Simulation summary

At the r²SCAN+rVV10 level, a two-dimensional crystal of PdV2S2Se4 in C2/m, #12 (1 monolayer) shows an average nearest-neighbour interatomic distance of 2.404 Å, a vertical height h between the lowest and highest atoms of 3.393 Å, a lattice parameter along the a axis of 3.168 Å and a b lattice parameter of 18.38 Å.

At the PBEsol level, the (11-20) face of RaSnF6 in R-3, #148 (7.6 Å thick) shows an average nearest-neighbour interatomic distance of 2.075 Å, a z_max − z_min of the slab's atomic positions of 6.577 Å and a shortest interatomic distance d_min of 1.957 Å.